Crystal & Space group & Case & Method & Remark & Result \\
\hline
Co2Ru3 & I4/mmm & -1.2% uniaxial strain along [001] & HSEsol & - & density of states within about 0.2 eV of the Fermi energy 0.604 states/eV per atom; spin polarization near the Fermi level -11.10 %; max. atomic spin moment m_s 2.160 μB \\
Co2Cr & Cmcm & +1% biaxial strain in the (001) plane & DFT-HSE06 & - & density of states within about 0.2 eV of the Fermi energy 0.608 states/eV per atom; energy difference ΔE with respect to the unstrained lattice 3.841 meV atom⁻¹; mean in-plane stress σ_∥ (positive = tensile) 5.746 GPa \\
Ag7Al & P-1 & - & HISS & - & density of states within about 0.2 eV of the Fermi energy 0.214 states/eV per atom \\
HfPdSb & P-62m & +0.5% biaxial strain in the (0001) plane & BLYP & - & density of states within about 0.2 eV of the Fermi energy 0.768 states/eV per atom \\
Y2HgAl & P4/mmm & - & DFT-r2SCAN & - & density of states within about 0.2 eV of the Fermi energy 0.495 states/eV per atom; average electron speed at the Fermi level 4.335 10⁵ m/s; isotropic shear modulus μ (Hill approximation) 35.37 GPa; E_Hill 90.71 GPa; elastic modulus C11 97.17 GPa; elastic modulus C12 47.78 GPa \\
1T-niobium ditelluride & - & - & DFT-HSE06 & - & density of states within about 0.2 eV of the Fermi energy 0.483 states/eV per atom; average electron speed at the Fermi level 5.915 10⁵ m/s \\
rutile MoO2 & P42/mnm & - & HLE17 & doubtful: the cells may differ in a second way, such as a distortion that only some of them made, so their differences needn't come from the stated change & density of states within about 0.2 eV of the Fermi energy 0.185 states/eV per atom; spin polarization near the Fermi level 100 %; max. atomic spin moment m_s 1.987 μB \\
Al2Ga2NSb3 & Cm & - & SCAN+rVV10 & - & density of states within about 0.2 eV of the Fermi energy 0.143 states/eV per atom \\
B2 rhodium aluminide & Pm-3m & -1% biaxial strain in the (110) plane & DFT-r2SCAN & - & density of states within about 0.2 eV of the Fermi energy 0.258 states/eV per atom; average electron speed at the Fermi level 5.886 10⁵ m/s; energy difference ΔE with respect to the unstrained lattice 3.641 meV atom⁻¹; mean in-plane stress σ_∥ (positive = tensile) -4.367 GPa \\
Sn3Ge5 & R3m & - & mBEEF & - & density of states within about 0.2 eV of the Fermi energy 0.094 states/eV per atom \\
TiIr2 & Cmcm & - & MS1 & - & density of states within about 0.2 eV of the Fermi energy 0.963 states/eV per atom \\
Fe5Hf4Y & P4/mmm & - & MVS & - & density of states within about 0.2 eV of the Fermi energy 0.562 states/eV per atom \\
Al5Pt4Ta & P4/mmm & - & HSE12s & - & density of states within about 0.2 eV of the Fermi energy 0.316 states/eV per atom \\
Pd3MnTi4 & P4/mmm & - & DFT-HSE06 & - & density of states within about 0.2 eV of the Fermi energy 0.775 states/eV per atom; isotropic shear modulus μ (Hill approximation) 39.90 GPa; E_Hill 111.0 GPa; elastic modulus C11 201.7 GPa; elastic modulus C12 144.2 GPa; elastic modulus C13 155.9 GPa \\
vanadium monosulfide & Pnma & -0.8% biaxial strain in the (010) plane & DFT (LDA) & - & density of states within about 0.2 eV of the Fermi energy 0.928 states/eV per atom \\
cuprous telluride & Cmcm & -2% biaxial strain in the (010) plane & HSE06+D3(BJ) & - & density of states within about 0.2 eV of the Fermi energy 0.323 states/eV per atom \\
AgRbBr3 & I4/m & +2% uniaxial strain along [100] & DFT-r2SCAN & - & density of states within about 0.2 eV of the Fermi energy 0.212 states/eV per atom \\
AlIr2Ti & Fm-3m & - & GAM & - & density of states within about 0.2 eV of the Fermi energy 1.111 states/eV per atom; average electron speed at the Fermi level 2.305 10⁵ m/s \\
Pd2Pt2Ba2P3 & I-4m2 & - & OFR2 & - & density of states within about 0.2 eV of the Fermi energy 0.450 states/eV per atom \\
Re2TaAl5Ti & Cm & on the lattice of TiAl5TaMn2 & DFT-r2SCAN & - & density of states within about 0.2 eV of the Fermi energy 0.463 states/eV per atom \\
Ir4LaCaAs4 & P4/mmm & +4.5% biaxial strain in the (001) plane & vdW-DF-cx & doubtful & density of states within about 0.2 eV of the Fermi energy 0.846 states/eV per atom \\
Cu2Y2Li & P4/mbm & at 8 GPa & DFT-HSE06 & doubtful & density of states within about 0.2 eV of the Fermi energy 0.612 states/eV per atom \\
B4N2PAs & Cm & - & DFT-r2SCAN & - & density of states within about 0.2 eV of the Fermi energy 0.131 states/eV per atom \\
titanium monocarbide & Cmmm & - & DFT-r2SCAN & - & density of states within about 0.2 eV of the Fermi energy 0.259 states/eV per atom; average electron speed at the Fermi level 5.355 10⁵ m/s \\
CuY2O4 & I4/mmm & - & PBEsol+SOC & - & density of states within about 0.2 eV of the Fermi energy 0.098 states/eV per atom \\
TaWIr3Co3 & Amm2 & - & DFT-HSE06 & - & density of states within about 0.2 eV of the Fermi energy 0.169 states/eV per atom; spin polarization near the Fermi level 17.52 %; max. atomic spin moment m_s 1.807 μB \\
Pt4ZrHfTi2La2 & C222 & on the lattice of La2Sc2HfZrPt4 & DFT-PBEsol & - & density of states within about 0.2 eV of the Fermi energy 0.820 states/eV per atom; isotropic shear modulus μ (Hill approximation) 36.27 GPa; E_Hill 97.57 GPa; Poisson's ratio (Voigt–Reuss–Hill average) 0.345; polycrystalline P-wave velocity 3.810 km/s; isotropic aggregate V_S 1.854 km/s \\
Co2NiSn & P4/mmm & on the lattice of Pd2NiSn & DFT-r2SCAN & - & density of states within about 0.2 eV of the Fermi energy 0.534 states/eV per atom; average electron speed at the Fermi level 4.232 10⁵ m/s; spin polarization near the Fermi level -16.79 %; max. atomic spin moment m_s 1.832 μB \\
PdCo4 & R-3m & spins ferromagnetic & DFT (LDA) & - & density of states within about 0.2 eV of the Fermi energy 0.954 states/eV per atom; spin polarization near the Fermi level -65.76 %; max. atomic spin moment m_s 1.761 μB \\
ReMoSe4 & - & freestanding sheet, +0.5% uniaxial strain along a shortest lattice vector & WC & - & density of states within about 0.2 eV of the Fermi energy 0.429 states/eV per atom; energy difference ΔE with respect to the unstrained lattice 0.347 meV atom⁻¹; in-plane uniaxial stress (+ tensile, − compressive) 0.444 N/m \\
ZrY2O3 & P-3m1 & - & LAK & - & density of states within about 0.2 eV of the Fermi energy 0.378 states/eV per atom \\
ZrNb4Co & P4/mmm & - & r2SCAN+rVV10 & - & density of states within about 0.2 eV of the Fermi energy 1.223 states/eV per atom \\